Calculated properties

DFT (LDA) predicts that HfSn2GeO8 [Cmm2] (uniaxial strain ε = +3% along [100]) has a mh* (harmonic average over directions) of 1.568 m₀, an E_strain of 10.22 meV/atom and a uniaxial stress (tension positive) of 9.868 GPa.
DFT-PBE gives InGaO3 [R32] (-2.25% biaxial strain in the (0001) plane) (remark: doubtful) a mh* (harmonic average over directions) of 2.333 m₀ and an E_strain of 13.77 meV/atom.
GLLB-SC gives GeSi3O8 [C2] ((001)-plane biaxial strain: +1%) (remark: doubtful) a mh* (harmonic average over directions) of 2.839 m₀.
DFT-PBEsol predicts that moganite (silica) (uniaxial strain ε = +1% along [001]) (remark: doubtful) has a mh* (harmonic average over directions) of 2.899 m₀.
rSCAN predicts that cubic Ca3PCl3 has a mh* (harmonic average over directions) of 0.490 m₀.
DFT-PBEsol gives ScGaN2 [R-3m] (+1.5% uniaxial strain along [11-20]) a mh* (harmonic average over directions) of 0.630 m₀, an E_strain of 1.877 meV/atom and a uniaxial stress (tension positive) of 3.921 GPa.
DFT-PBE gives ScGaAl2N4 [P3m1] a mh* (harmonic average over directions) of 0.831 m₀.
optB88-vdW predicts that ScSiGeNbO8 [I-4m2] has a mh* (harmonic average over directions) of 3.323 m₀.
DFT (LDA) predicts that SnO (tin monoxide) [Cmc21] (under 4 GPa) (remark: doubtful) has a mh* (harmonic average over directions) of 0.822 m₀.
LAK predicts that rock-salt NaBr [Fm-3m] has a mh* (harmonic average over directions) of 1.028 m₀.
r2SCAN+D3(BJ) predicts that Rb2AgSbCl6 [Fm-3m] (+2.4% biaxial strain in the (111) plane, other dimensions held) has a mh* (harmonic average over directions) of 0.423 m₀.
DFT-r2SCAN gives SbB2N3 [C2/m] (remark: doubtful) a mh* (harmonic average over directions) of 0.820 m₀.
DFT-PBEsol gives In2Te5 (diindium pentatelluride) [I4/m] a mh* (harmonic average over directions) of 0.290 m₀.
GFN1-xTB (tight binding) gives ZrSi3C4 [P3m1] a mh* (harmonic average over directions) of 1.350 m₀.
r2SCAN+rVV10 predicts that WMoSe2Te2 [P3m1] ((0001)-plane biaxial strain: -0.5%) has a mh* (harmonic average over directions) of 1.004 m₀.
DFT-PBEsol predicts that MgCdZn2S4 [P3m1] has a mh* (harmonic average over directions) of 0.511 m₀, a VRH shear modulus G of 23.47 GPa, a VRH Young's modulus of 63.03 GPa, an elastic modulus C11 of 98.30 GPa and an elastic modulus C12 of 52.10 GPa.